## amorphous InGaZnO4, Ga atom (bonded to 4 O; 3.22 Å from the defect) at an O vacancy holding one H (charge -1; as H on metal; the missing O was bonded to 2 In, 1 Ga and 1 Zn; nearest metals In at 2.1 Å, Ga at 2.1 Å, Zn at 2.2 Å, In at 2.3 Å and Zn at 3.3 Å)
r2SCAN results
remark: such values missed their lab check; a learned potential made the glass; it may ionize in a larger cell; metals trap two of the electrons, and in HSE06 such forms are almost never as stable as charge +1
quadrupole coupling C_Q of ⁷¹Ga: -20.2 MHz
field-gradient asymmetry η: 0.71